Crystal & Space group & Case & Functional & Result \\
\hline
orthorhombic Ta$_{2}$Nb$_{2}$Mn$_{3}$Fe & Pmm2 & 2 + 2 superlattice & GGA-PBEsol & mean bond length at the Ta site for 8-fold coordination 2.620 angstrom \\
tetragonal Nb$_{2}$Pd & I4/mcm & - & SevenNet-l3i5 (machine-learned potential) & volume 17.9 Å³ per atom \\
trigonal Ni$_{2}$Ga$_{2}$Al & P$\bar{3}$m1 & - & r2SCAN+rVV10 & volume 13.4 Å³ per atom \\
monoclinic TaVPd & P2$_{1}$/m & 2 + 2 superlattice & r²SCAN & volume 15.5 Å³ per atom \\